According to transition-state theory on optB88-vdW//r²SCAN+rVV10 (no better than guessing on published processes), the initial uptake of tricarbonyl(trimethylenemethane)ruthenium after the inhibitor (dimethylamino)trimethylsilane (100 Pa; a layer with a one-molecule gap in each cell wherever it stays) on bare Pt(111) vs. a-SiO2 (4.1 OH/nm²) (precursor at 10 Pa) (remark: r2SCAN+rVV10 missed its lab check on sticking probabilities; first steps on ideal surfaces, not a film's selectivity; one patch of a glass that a learned potential made; the reference surface relaxed to a lower form; the slab has a lower form; this approach missed its lab check on selectivity; uptake on Pt(111) may be too high; uptake on SiO2 is rough) has a log10 of the uptake rate on Pt(111) over that on SiO2 (150 °C) of 15.8.